{"compound": "MnAlSi(100) slab", "space_group": "P4/nmm", "system": "9.5 Å film", "method": "r²SCAN", "net magnetic moment μ [Bohr magnetons per atom]": 0.83}
{"compound": "NbRu2Fe", "space_group": "P4/mmm", "method": "LDA (VWN)", "net magnetic moment μ [Bohr magnetons per atom]": 0.99}
{"compound": "Ir3Co", "space_group": "Imm2", "system": "(100) surface, 4.0 Å film", "method": "r²SCAN", "net magnetic moment μ [Bohr magnetons per atom]": 0.96}
{"compound": "NiPt", "system": "(001) surface slab, about 8 Å thick, with Co for the outermost Ni", "method": "r²SCAN", "net magnetic moment μ [Bohr magnetons per atom]": 0.97}